## TaMo$_{4}$CN$_{4}$ (space group P3m1), chromium dopant on a molybdenum site (site 1 of 4), 25% Cr substitution
r²SCAN results
density of states within about 0.4 eV of the Fermi energy: 0.501 states/eV per atom

## Sc4Rh2CoPd (space group R-3m), neutral Co-on-Pd antisite, 32-atom cell
HISS results
remark: doubtful: the cells may be in different spin or electronic states, so their differences needn't come from the stated change
density of states within about 0.4 eV of the Fermi energy: 0.286 states/eV per atom
M$_{tot}$ per cell: 3.731 μ_B

## Mn$_{3}$Sn (space group P6$_{3}$/mmc), arsenic dopant on a tin site, 1/6 substitution
GGA-PBEsol results
density of states within about 0.4 eV of the Fermi energy: 1.158 states/eV per atom
degree of spin polarisation around E$_{F}$: 31.44 %
M$_{tot}$ per cell: 29.42 μ_B
maximum local spin moment: 1.721 μ_B

## BaPtSi$_{3}$ (space group I4mm), neutral silicon-site vacancy (5-fold site), 25 atoms/cell
HSE results
density of states within about 0.4 eV of the Fermi energy: 0.265 states/eV per atom

## Mg$_{9}$CdAu$_{6}$ (space group P1), middle pair
OFR2 results
remark: doubtful
density of states within about 0.4 eV of the Fermi energy: 0.323 states/eV per atom

## VRuMo$_{2}$O$_{10}$ (space group P4)
r²SCAN results
density of states within about 0.4 eV of the Fermi energy: 0.191 states/eV per atom
degree of spin polarisation around E$_{F}$: 48.17 %
maximum local spin moment: 0.691 μ_B

## NbRhCo2 (space group P4/mmm), neutral Nb-on-Rh antisite, 32-atom cell
HSE results
density of states within about 0.4 eV of the Fermi energy: 0.429 states/eV per atom

## Zr$_{3}$GeN (space group Cmcm), molybdenum dopant on a zirconium site (14-fold site), 1/18 substitution
r²SCAN results
density of states within about 0.4 eV of the Fermi energy: 0.423 states/eV per atom

## LaCoNiAs2 (space group Cmme)
r²SCAN results
density of states within about 0.4 eV of the Fermi energy: 0.569 states/eV per atom

## L12 NbCo$_{3}$ (space group Pm$\bar{3}$m)
r²SCAN results
density of states within about 0.4 eV of the Fermi energy: 0.857 states/eV per atom

## SnHf$_{2}$MoS$_{8}$ (space group C2/m), neutral interstitial lithium, 24 atoms/cell
r²SCAN results
density of states within about 0.4 eV of the Fermi energy: 0.369 states/eV per atom

## HfAuAl (space group P$\bar{6}$m2)
SCAN+rVV10 results
remark: doubtful
density of states within about 0.4 eV of the Fermi energy: 0.463 states/eV per atom

## ScCu$_{3}$Ga$_{2}$ (space group P6$_{3}$/mmc), manganese dopant on a scandium site, 1/6 substitution
r2SCAN+rVV10 results
density of states within about 0.4 eV of the Fermi energy: 0.354 states/eV per atom
degree of spin polarisation around E$_{F}$: -0.47 %
M$_{tot}$ per cell: 4.018 μ_B
maximum local spin moment: 4.161 μ_B

## CaLa4Te5 (space group I4/mmm), neutral La vacancy (site 1 of 2), 50-atom cell
GGA-PBEsol results
density of states within about 0.4 eV of the Fermi energy: 0.527 states/eV per atom

## InMnTiS3 (space group Cmcm), neutral In interstitial, 36-atom cell
r²SCAN results
remark: not the ground state; doubtful
density of states within about 0.4 eV of the Fermi energy: 0.400 states/eV per atom
degree of spin polarisation around E$_{F}$: -30.32 %
M$_{tot}$ per cell: 15.2 μ_B
maximum local spin moment: 3.481 μ_B

## RuAgO$_{4}$ (space group C2/c)
r²SCAN results
density of states within about 0.4 eV of the Fermi energy: 0.493 states/eV per atom

## Ga$_{6}$NSb$_{2}$PAs$_{2}$ (space group Pm)
SOGGA results
density of states within about 0.4 eV of the Fermi energy: 0.144 states/eV per atom

## TaRhP (space group Pnma), Sb substituting for P, 1 in 8
r²SCAN results
density of states within about 0.4 eV of the Fermi energy: 0.494 states/eV per atom

## VMoSb$_{4}$ (space group Cm)
N12 results
density of states within about 0.4 eV of the Fermi energy: 0.511 states/eV per atom

## Sc19NbGe12 (space group P312)
r2SCAN+SOC results
remark: doubtful: the average over energy may be far from the value at the Fermi level itself, and can even change the other way
density of states within about 0.4 eV of the Fermi energy: 0.615 states/eV per atom

## Fe$_{5}$CoNi$_{4}$ (space group P4/mmm), lithium dopant on a nickel site (site 2 of 2), 25% Li substitution
DFT-LDA results
density of states within about 0.4 eV of the Fermi energy: 1.235 states/eV per atom
degree of spin polarisation around E$_{F}$: -10.14 %
M$_{tot}$ per cell: 14.36 μ_B
maximum local spin moment: 2.378 μ_B

## Ru$_{4}$Cu$_{3}$O$_{12}$ (space group Im$\bar{3}$), sulfur dopant on an oxygen site, 1/24 substitution
DFT-LDA results
density of states within about 0.4 eV of the Fermi energy: 0.729 states/eV per atom

## RuRh4Pt7 (space group P-3m1)
GGA-PBEsol results
density of states within about 0.4 eV of the Fermi energy: 1.491 states/eV per atom
shear modulus (VRH average): 114.0 GPa
modulus of elasticity (Hill average): 303.0 GPa
elastic modulus C$_{11}$: 462.2 GPa
elastic modulus C$_{12}$: 229.7 GPa
elastic modulus C$_{13}$: 197.5 GPa

## BaGa$_{2}$Ge$_{2}$ (space group P$\bar{3}$m1), copper dopant on a germanium site, 8.33% Cu substitution
GGA-PBEsol results
density of states within about 0.4 eV of the Fermi energy: 0.316 states/eV per atom

## Zr$_{3}$RuFe$_{2}$ (space group P4/mmm)
HISS results
density of states within about 0.4 eV of the Fermi energy: 0.336 states/eV per atom
degree of spin polarisation around E$_{F}$: 2.35 %
maximum local spin moment: 1.724 μ_B

## Sc$_{2}$RuZn$_{4}$ (space group P4/nmm), zirconium dopant on a scandium site (10-fold site), 1/8 substitution
HSE results
density of states within about 0.4 eV of the Fermi energy: 0.218 states/eV per atom

## Hf$_{6}$NiSe$_{2}$ (space group P31m), neutral hafnium-site vacancy (11-fold site), 27 atoms/cell
r²SCAN results
density of states within about 0.4 eV of the Fermi energy: 0.604 states/eV per atom

## FePd$_{7}$ (space group I4/mmm), neutral palladium-site vacancy (next to 2 Fe and 10 Pd), 32 atoms/cell
r²SCAN results
density of states within about 0.4 eV of the Fermi energy: 0.877 states/eV per atom
degree of spin polarisation around E$_{F}$: -30.27 %
M$_{tot}$ per cell: 22.9 μ_B
maximum local spin moment: 3.614 μ_B

## SrPtAgGa$_{2}$ (space group Cmme), gold dopant on a silver site, 1/6 substitution
HSE results
density of states within about 0.4 eV of the Fermi energy: 0.451 states/eV per atom

## CrTi$_{3}$TaC$_{5}$ (space group R3m), niobium dopant on a titanium site (site 3 of 3), 1/12 substitution
r²SCAN results
density of states within about 0.4 eV of the Fermi energy: 0.280 states/eV per atom
degree of spin polarisation around E$_{F}$: 34.88 %
M$_{tot}$ per cell: 9.442 μ_B
maximum local spin moment: 2.197 μ_B

## 6H-BaFeO$_{3}$ (space group P6$_{3}$/mmc)
LDA+U results
density of states within about 0.4 eV of the Fermi energy: 0.202 states/eV per atom
degree of spin polarisation around E$_{F}$: 95.67 %
maximum local spin moment: 4.159 μ_B

## CrFe4Rh (space group F-43m)
GGA-PBEsol results
remark: doubtful
density of states within about 0.4 eV of the Fermi energy: 0.968 states/eV per atom
degree of spin polarisation around E$_{F}$: 10.72 %
maximum local spin moment: 2.175 μ_B